Simulation summary

compound & method & remark & activation barrier from the adsorbed reactant [eV] \\
\hline
the reaction Ta(CH3CH(CH2)CH3)Br4* → TaBr4* + CH3CH(CH2)CH3* on Al-terminated Al3Ta(110) & r2SCAN+rVV10//rev-vdW-DF2 & the same calculation in rev-vdW-DF2 missed its lab check; the barrier may be too low, as DFT didn't follow the whole path & 0.40 \\
reaction BC* → B* + C* on Si-terminated IrSi(011) (axes b < a < c) & r2SCAN+rVV10//rev-vdW-DF2 & the same calculation in rev-vdW-DF2 missed its lab check; the surface itself rearranges & 1.48 \\